DFT results

Crystal  Space group  Functional  Wavenumber of the lowest-lying optical phonon at the Brillouin zone centre (negative if imaginary) [cm⁻¹]
Sc3Zr  P4/mmm, no. 123  PET-OMat-S (machine-learned potential)  101.0